First-principles data

[DFT-HSE06] In2AlN3 (space group P-3m1, no. 164), under an applied pressure of 3 GPa: calculated E_g (direct) = 2.418 eV
[DFT-PBEsol] NaTlFe2S4 (space group C2, no. 5): K_0 = 29 GPa
[DFT-HSE06] LiBSiO4 (space group I-4, no. 82): calculated E_g (direct) = 9.073 eV
[r²SCANh] YAgSe2 (space group P3m1, no. 156), at the lattice parameters of YAgS2: calculated bandgap energy = 2.25 eV
[DFT-PBEsol] Zr2As (space group I4/mmm, no. 139), under an applied pressure of 4 GPa: softest optical mode frequency at q = 0 (negative if unstable) = 100.3 1/cm
[DFT-r2SCAN] K2NbF4 (space group I4/mmm, no. 139): softest optical mode frequency at q = 0 (negative if unstable) = -94.24 1/cm
[DFT-r2SCAN] Na2BaSiTe4 (space group I-42m, no. 121), at the lattice parameters of Na2BaSiSe4 (remark: without LO-TO splitting): highest phonon wavenumber at q = 0 (without LO–TO splitting) = 396 1/cm
[DFT-HSE06] BaSiF (space group R-3m, no. 166): calculated bandgap energy = 0.38 eV